Calculated properties

single B_Si defect 2.5 Å beneath the Si-terminated t-WSi$_{2}$(112) surface | rev-vdW-DF2 | z(B) − z(top atoms of clean surface): -2.76 Å | B offset from the lattice site: 0.45 Å | nearest-neighbor B–Si distance: 2.19 Å | nearest-neighbor B–W distance: 2.33 Å | q$_{Bader}$(B): -0.72 e | maximum displacement of the host atoms: 0.63 Å
B in place of one Si atom 1.4 Å below the Si-terminated NiSi2(111) surface | rev-vdW-DF2 | z(B) − z(top atoms of clean surface): -0.76 Å | B offset from the lattice site: 0.68 Å | nearest-neighbor B–Ni distance: 2.15 Å | nearest-neighbor B–Si distance: 2.31 Å | q$_{Bader}$(B): -0.27 e | maximum displacement of the host atoms: 0.11 Å
B in place of one Co atom 3.8 Å below the Si-terminated CoSi2(111) surface | rev-vdW-DF2 | z(B) − z(top atoms of clean surface): -3.77 Å | B offset from the lattice site: 0.01 Å | nearest-neighbor B–Si distance: 2.27 Å | q$_{Bader}$(B): -1.34 e | maximum displacement of the host atoms: 0.08 Å
one B dopant at a first-layer Mo lattice site of the Mo(100) slab | rev-vdW-DF2 (remark: run without spin, though it may be magnetic) | z(B) − z(top atoms of clean surface): -0.75 Å | B offset from the lattice site: 0.78 Å | nearest-neighbor B–Mo distance: 2.28 Å | q$_{Bader}$(B): -0.82 e | maximum displacement of the host atoms: 0.24 Å
boron interstitial in the subsurface region of TaSi$_{2}$(10-12) (Si-terminated), 1.0 B atoms/nm², lowest-energy site within 2.15 Å below the surface | rev-vdW-DF2 | z(B) − z(top atoms of clean surface): -1.02 Å | nearest-neighbor B–Si distance: 2.00 Å | q$_{Bader}$(B): -1.55 e
B substituting for one Ti atom at a depth of 4.5 Å in Ti(0001) | rev-vdW-DF2 (remark: magnetic, but relaxed without spin) | z(B) − z(top atoms of clean surface): -4.57 Å | B offset from the lattice site: 0.05 Å | nearest-neighbor B–Ti distance: 2.63 Å | q$_{Bader}$(B): -1.60 e | maximum displacement of the host atoms: 0.38 Å
single B_Al defect in the first atomic layer of Al$_{3}$Sc(111) (Al/Sc termination), B does not stay on-site when relaxed | rev-vdW-DF2 | z(B) − z(top atoms of clean surface): -0.80 Å | B offset from the lattice site: 0.89 Å | nearest-neighbor B–Al distance: 2.32 Å | nearest-neighbor B–Sc distance: 2.55 Å | q$_{Bader}$(B): -2.12 e | maximum displacement of the host atoms: 0.26 Å